Q: What does transition-state theory on r²SCAN+rVV10 give for tricarbonyl(trimethylenemethane)ruthenium adsorbed on a full inhibitor layer of (dimethylamino)trimethylsilane (bound by SiMe3(NMe2) + H* → SiC3H9* + C2H7N; 2.8 per nm²) on amorphous SiO2 with 4.1 OH per nm² (1.45 nm² cell, gas at 10 Pa) (remark: not checked against measurements; one patch of a glass that a learned potential made; the slab has a lower form; with estimated vibrations)?
A: The log₁₀ of the equilibrium fractional surface coverage of the undissociated molecule at 250 °C, reactions excluded is -9.4.

Q: What does transition-state theory on r²SCAN+rVV10 give for bis(tert-butylimido)bis(dimethylamido)molybdenum adsorbed on a full inhibitor layer of aniline (bound by aniline → C6H6N* + ½ H2; 2.0 per nm²), less one molecule per cell, on W (110), bare (1.48 nm² surface unit cell, gas-phase pressure of 10 Pa) (remark: not checked against measurements; with estimated vibrations)?
A: The log₁₀ of the equilibrium fractional surface coverage of the undissociated molecule at 250 °C, reactions excluded is 0.0.